Calculations on Cd1 Cu1 Sm1 (P6̄2m) with r2SCAN meta-GGA yield an elongation of the equilibrium morphology of 1, a flatness of the minimum-surface-energy crystal shape of 1.047, a relative area of the most exposed facet family in the Wulff construction of 51 %, an average surface energy γ_avg of the Wulff particle of 1.12 J/m² and a sphericity (Wulff construction) of 0.96.